Computed values

According to GGA-PBEsol, a Vac_{N}× center (next to 1 Al, 4 In and 1 Sc) in AlIn2ScN4 (space group Cmmm) (pure-element reservoirs, 32-atom supercell) has a defect formation enthalpy ΔHf of 2.26 eV. At the GGA-PBEsol level, a Vac_{Hf}× center (site 1 of 2) in ZrHf3O8 (space group I-42m) (pure-element reservoirs, 24-atom supercell) (remark: doubtful: the cell may not be fully relaxed) shows a defect formation enthalpy ΔHf of 17.07 eV. According to RPBE, a Ge_{Si}× center (next to 2 Ge, 2 Si and 8 Ti) in Ti4Si3Ge (space group P2/m) (pure-element reservoirs, 32-atom supercell) (remark: doubtful: it includes the strain energy of another functional's geometry) has a defect formation enthalpy ΔHf of 0.20 eV. According to MACE-MPA-0 (machine-learned potential), a Vac_{Ga}× center in SnAl2Ga2O8 (space group C2/m) (pure-element reservoirs, 39-atom supercell) has a defect formation enthalpy ΔHf of 9.89 eV. At the optB88-vdW level, a neutral Ru vacancy (next to 5 Pt and 7 Ru) in Ru3Pt5 (space group C2/m) (24-atom cell, Ru-rich) (remark: doubtful: it includes the strain energy of another functional's geometry) shows a defect formation enthalpy ΔHf of 1.48 eV. At the MACE-MPA-0 (machine-learned potential) level, a neutral Mn vacancy in La2MnFeSi2 (space group P-4m2) (24-atom cell, from the pure elements) shows a defect formation enthalpy ΔHf of 0.75 eV. At the r²SCAN level, a Vac_{Rh}× center (next to 10 Pt and 2 Rh) in Rh3Pt5 (space group I4/mmm) (Rh-rich chemical potentials, 32 atoms per supercell, biaxial ε∥ = -0.5% in (001)) shows a defect formation enthalpy ΔHf of 0.71 eV. According to LAK, a neutral Sn vacancy (9-fold site) in SnPS3 (space group Pc) (40-atom cell, from the pure elements) (remark: doubtful: it includes the strain energy of another functional's geometry) has a defect formation enthalpy ΔHf of 2.58 eV. At the rev-vdW-DF2 level, a Vac_{W}× center (next to 6 Se) in W2SSe3 (space group P-3m1) (pure-element reservoirs, 36-atom supercell) shows a defect formation enthalpy ΔHf of 4.78 eV. At the GGA-PBEsol level, an In_{Al}× center (site 2 of 2) in Al2GaIn3N6 (space group P3m1) (pure-element reservoirs, 36-atom supercell) shows a defect formation enthalpy ΔHf of 2.44 eV. According to vdW-DF-cx, a S_{Se}× center (next to 3 Ta) in MoTaS2Se2 (space group P3m1) (pure-element reservoirs, 24-atom supercell) (remark: doubtful: it includes the strain energy of another functional's geometry) has a defect formation enthalpy ΔHf of -0.69 eV. At the LDA level, a neutral Mo-on-S antisite in MoSSe (space group P-6m2) (under +2% of biaxial strain in the (0001) plane, 24-atom cell, from the pure elements) (remark: doubtful: it includes the strain energy of another functional's geometry) shows a defect formation enthalpy ΔHf of 5.79 eV. According to PET-OMat-S (machine-learned potential), a Vac_{C}× center (next to 6 Nb) in NbTaC2 (space group R-3m) (pure-element reservoirs, 32-atom supercell) has a defect formation enthalpy ΔHf of -0.15 eV. At the MACE-MPA-0 (machine-learned potential) level, a Vac_{Re}× center in ReNCl4 (rhenium nitride tetrachloride) (space group I4) (pure-element reservoirs, 24-atom supercell) (remark: doubtful: it includes the strain energy of another functional's geometry) shows a defect formation enthalpy ΔHf of 5.33 eV. At the MACE-MPA-0 (machine-learned potential) level, a neutral Te-on-Cd antisite in PbCdTe2 (space group R-3m) (28-atom cell, from the pure elements) shows a defect formation enthalpy ΔHf of 1.06 eV. At the PET-OMat-S (machine-learned potential) level, a Co_{Ni}× center (site 1 of 2) in Ni3CoSi8 (space group Pmmm) (pure-element reservoirs, 24-atom supercell) shows a defect formation enthalpy ΔHf of -0.41 eV. According to PBEsol+D3, a Vac_{O}× center (2-fold site) in AlInO3 (space group R32) (pure-element reservoirs, 40-atom supercell) (remark: doubtful: it includes the strain energy of another functional's geometry) has a defect formation enthalpy ΔHf of 5.42 eV. At the GGA-PBE level, a Vac_{Te}× center (site 4 of 5) in Zn6SeTe5 (space group P3m1) (pure-element reservoirs, 36-atom supercell) (remark: doubtful: it includes the strain energy of another functional's geometry) shows a defect formation enthalpy ΔHf of 2.06 eV. At the GGA-PBE level, a neutral Li interstitial in β-Si3N4 (space group P63/m) (42-atom cell, N-rich) (remark: doubtful: it includes the strain energy of another functional's geometry) shows a defect formation enthalpy ΔHf of 2.12 eV. According to MACE-MPA-0+D3(BJ) (machine-learned potential), a Vac_{W}× center (site 3 of 3) in MoW3S8 (space group Pmm2) (pure-element reservoirs, 24-atom supercell) has a defect formation enthalpy ΔHf of 5.20 eV. According to GGA-PBEsol, a Vac_{P}× center in SnKP (space group P6_3mc) (pure-element reservoirs, 24-atom supercell) (remark: doubtful) has a defect formation enthalpy ΔHf of 1.69 eV. According to r²SCAN, a neutral Si vacancy (site 1 of 3) in open-framework Si (Si24) (space group Cmcm) (36-atom cell, from the pure elements) (remark: doubtful: it includes the strain energy of another functional's geometry) has a defect formation enthalpy ΔHf of 3.91 eV. At the PET-OMat-S (machine-learned potential) level, a Vac_{Sn}× center in SnCs2BrI5 (space group I4mm) (pure-element reservoirs, 36-atom supercell) shows a defect formation enthalpy ΔHf of 3.01 eV. At the PET-MAD-S 1.6 (machine-learned potential) level, a Vac_{N}× center (next to 2 In and 4 Ti) in InTi3N4 (space group Pm-3m) (pure-element reservoirs, 32-atom supercell) shows a defect formation enthalpy ΔHf of 1.44 eV.